crystal, symmetry, case, functional, remark, result
Li4Cu2GeSb, P-4m2, 1 + 1 superlattice, r²SCAN, -, average DOS within approximately ±0.4 eV of the Fermi level 0.196 states/eV per atom
Cu₃Te₂, P4mm, -, r²SCAN, -, average DOS within approximately ±0.4 eV of the Fermi level 0.380 states/eV per atom
NaLiTi4O6, P-3m1, 1 + 1 superlattice, PBE, "doubtful: the average over energy may be far from the value at the Fermi level itself, and can even change the other way", average DOS within approximately ±0.4 eV of the Fermi level 0.345 states/eV per atom
MoWGe₂Si₂, Cmm2, 2:2 superlattice, PBEsol, -, average DOS within approximately ±0.4 eV of the Fermi level 0.197 states/eV per atom
WReSe₄, P6̄m2, -, r2SCAN+rVV10, -, average DOS within approximately ±0.4 eV of the Fermi level 0.464 states/eV per atom
CdAg, P-3m1, 2 + 2 superlattice, PBE, doubtful, average DOS within approximately ±0.4 eV of the Fermi level 0.320 states/eV per atom
Co₂Ni₂SiGe₃, Pm, 1:1 superlattice, LDA, -, average DOS within approximately ±0.4 eV of the Fermi level 0.422 states/eV per atom
TiZrN2, C2/m, -, optB86b-vdW, -, average DOS within approximately ±0.4 eV of the Fermi level 0.416 states/eV per atom
ZrTiGe₂, Amm2, -, PBE, -, average DOS within approximately ±0.4 eV of the Fermi level 0.544 states/eV per atom
PtPdSi₂, Pmc2₁, -, optB86b-vdW, -, average DOS within approximately ±0.4 eV of the Fermi level 0.262 states/eV per atom
SnPbCSi, Pm, 2:2 superlattice, r²SCAN, -, average DOS within approximately ±0.4 eV of the Fermi level 0.163 states/eV per atom
MnP-type PtGe, Pnma, -, PBE, -, average DOS within approximately ±0.4 eV of the Fermi level 0.286 states/eV per atom
fcc lanthanum, -, -, PBE+D3, -, average DOS within approximately ±0.4 eV of the Fermi level 1.614 states/eV per atom
Sc₂TaNbRu₂Fe₂, P4mm, 1:1 superlattice, PBE, -, average DOS within approximately ±0.4 eV of the Fermi level 0.461 states/eV per atom; degree of spin polarisation around EF 18.65 %; largest on-site spin moment 0.322 μ_B
TiMoGe2, P-6m2, -, WC, -, average DOS within approximately ±0.4 eV of the Fermi level 0.625 states/eV per atom
Ti2SeS, P21/c, 2 + 2 superlattice, LDA, "doubtful: the average over energy may be far from the value at the Fermi level itself, and can even change the other way", average DOS within approximately ±0.4 eV of the Fermi level 0.622 states/eV per atom